{"formula": "α-quartz SiO2", "sg": "P3_221", "case": "tin–vacancy complex (SnSi–VSi), total magnetization (μB): 1 for q = -1, 0 for q = -2, metastable minimum for q = -2", "xc": "HISS", "remark": "the same atoms are lower as another defect; it has rearranged away from the named sites; one vibration describes it poorly; such values missed their lab check", "Huang–Rhys S of the final charge state -1 after a vertical transition at the geometry of charge state -2": 91, "effective phonon energy at charge -1, -1/-2 configuration coordinate [meV]": 17, "Huang–Rhys S of the final charge state -2 after a vertical transition at the geometry of charge state -1": 73, "effective phonon energy at charge -2, -1/-2 configuration coordinate [meV]": 20, "0 K emission peak width (FWHM) for capture of a CBM electron by the -1 charge state [eV]": 0.52}